{"formula": "Ge6Se8Sn", "sg": "R-3", "xc": "BEEF-vdW", "harmonic mean of the directional hole effective masses [m_0]": 0.962}
{"formula": "C4H5Br3O3", "sg": "P-1", "case": "at 6 gigapascals", "xc": "HSE06+D3", "volume [Å^3/atom]": 10.8}
{"formula": "Fe6GeSn", "sg": "P4/mmm", "xc": "GAM", "volume [Å^3/atom]": 13.4}
{"formula": "Sc2NbVO8", "sg": "I-4m2", "xc": "MACE-MPA-0 (machine-learned potential)", "lowest zone-centre optic mode frequency (negative when imaginary) [cm-1]": -101.2}